Calculated properties

[r2SCAN] tetragonal calcium copper zinc germanide CaCuZnGe2 (I-4m2): G = 47 GPa, Young's modulus E = 117 GPa
[r2SCAN] monoclinic hafnium titanium germanide Hf2Ti3Ge4 (P2_1/c): G = 93 GPa, Young's modulus E = 229 GPa
[r2SCAN] cubic nickel indium nitride Ni3InN (Pm-3m): G = 72 GPa, Young's modulus E = 194 GPa
[r2SCAN+U] triclinic Sr4Ca3Co4Sn(PO4)8 (P1): G = 27 GPa, Young's modulus E = 73 GPa
[r2SCAN+rVV10] MgGa2SiN4 (I-42m): G = 111 GPa, Young's modulus E = 279 GPa
[r2SCAN] orthorhombic scandium titanium nitride ScTi2N3 (Immm): G = 190 GPa, Young's modulus E = 461 GPa
[r2SCAN] orthorhombic copper titanium nitride CuTi6N4 (Cmcm): G = 135 GPa, Young's modulus E = 338 GPa
[r2SCAN] tetragonal calcium cadmium nitride Ca2CdN2 (I4/mmm): G = 47 GPa, Young's modulus E = 118 GPa
[r2SCAN] orthorhombic PrMg3Ni intermetallic (Cmmm): G = 24 GPa, Young's modulus E = 63 GPa
[r2SCAN] orthorhombic PtGeSb (Pbca): G = 77 GPa, Young's modulus E = 192 GPa
[r2SCAN] monoclinic lanthanum bismuth antimonide La8Bi3Sb3 (C2): G = 27 GPa, Young's modulus E = 68 GPa
[r2SCAN] tetragonal palladium(II) selenide (P4_2/mbc): G = 25 GPa, Young's modulus E = 68 GPa
[r2SCAN+rVV10] monoclinic AuTeSe (P2/c): G = 25 GPa, Young's modulus E = 63 GPa
[r2SCAN+rVV10] triclinic gallium tungsten selenide Ga15WSe40 (P1): G = 13 GPa, Young's modulus E = 32 GPa
[r2SCAN] VPt3 (Pm-3m): G = 116 GPa, Young's modulus E = 302 GPa
[r2SCAN+rVV10] rhombohedral Ge8Te7Se (R3m): G = 28 GPa, Young's modulus E = 66 GPa
[r2SCAN+rVV10] monoclinic AgSbTe (C2/m): G = 17 GPa, Young's modulus E = 43 GPa
[r2SCAN] orthorhombic platinum copper germanide Pt2Cu5Ge (Pbam): G = 53 GPa, Young's modulus E = 144 GPa
[r2SCAN] monoclinic zinc zirconium niobium oxide ZnZrNb2O8 (P2): G = 60 GPa, Young's modulus E = 159 GPa
[r2SCAN] trigonal potassium pentavanadate (P31m): G = 21 GPa, Young's modulus E = 54 GPa
[r2SCAN+rVV10] cubic IrAsSe (P2_13): G = 113 GPa, Young's modulus E = 279 GPa
[r2SCAN+U] triclinic Ba16Co15SbO48 (P-1): G = 27 GPa, Young's modulus E = 74 GPa
[r2SCAN+rVV10] SrPd2In (Pnma): G = 20 GPa, Young's modulus E = 54 GPa
[r2SCAN+rVV10] inverse perovskite Sc3InN: G = 92 GPa, Young's modulus E = 217 GPa
[r2SCAN+rVV10] tetragonal lead titanium oxide Pb9TiO11 (P4): G = 20 GPa, Young's modulus E = 49 GPa
[r2SCAN+U] rhombohedral zinc nickel cobalt oxide Zn7Ni8CoO16 (R-3m): G = 86 GPa, Young's modulus E = 227 GPa
[r2SCAN] Pd6B (C2/c): G = 43 GPa, Young's modulus E = 119 GPa
[r2SCAN] body-centered cubic vanadium: G = 30 GPa, Young's modulus E = 86 GPa [expt.: shear modulus 46.7 GPa (A2), Young's modulus 128 GPa (bcc)]
[r2SCAN+U] monoclinic potassium vanadium oxide KV4O9 (Pc): G = 26 GPa, Young's modulus E = 62 GPa
[r2SCAN] monoclinic Sc6C3Se2 (C2/m): G = 70 GPa, Young's modulus E = 171 GPa
[r2SCAN] tetragonal LaIr2In7 intermetallic (I4/mmm): G = 38 GPa, Young's modulus E = 99 GPa
[r2SCAN] Nb3W (Fm-3m): G = 37 GPa, Young's modulus E = 105 GPa